According to PET-MAD-S 1.6 (machine-learned potential), a neutral Ge-on-Si antisite (Ge_Si) (site 3 of 5) in Sn2Si5C6Ge in P1 (28-atom cell, from the pure elements) has a formation energy E_f of 0.81 eV.